Simulation summary

the reaction Rh(EtCp)(chd)* → Rh(chd)* + (EtCp)* on Rh(111) precovered with 5.7 NH per nm² (1.57 nm² cell, chd: 1,3-cyclohexadiene) was studied in harmonic transition-state theory on optB88-vdW//rev-vdW-DF2 (remark: the same calculation in rev-vdW-DF2 missed its lab check on clean surfaces' barriers; DFT didn't follow the whole path; may be too fast, as any rise to the separated fragments isn't counted), where its log10 of the forward rate constant in s⁻¹ at 200 °C equals -6.7, its log10 of the forward rate constant in s⁻¹ at 300 °C equals -3.2, its log10 of the forward rate constant in s⁻¹ at 400 °C equals -0.8 and its log10(reaction probability per collision from the gas) at 300 °C, site blocking by the layer ignored equals -10.9.
Within harmonic transition-state theory on optB88-vdW//rev-vdW-DF2, the elementary step HCOOH* → CHOH* + O* on (CH3)3CN-covered Mo(321) with 3.0 preadsorbed (CH3)3CN per nm² (1.67 nm² cell) (remark: the same calculation in rev-vdW-DF2 missed its lab check on clean surfaces' barriers; the layer rearranges into a lower form than its reference; the layer has a lower arrangement that the search missed; counts from the reactant's rearranged layer; the search may have missed a lower arrangement of the layer) is found to have a log10 of the forward rate constant in s⁻¹ at 200 °C of 9.6, a log10 of the forward rate constant in s⁻¹ at 300 °C of 10.3, a log10 of the forward rate constant in s⁻¹ at 400 °C of 10.7 and a log10 of the reverse rate constant in s⁻¹ at 300 °C, per site at unit coverages of -0.7.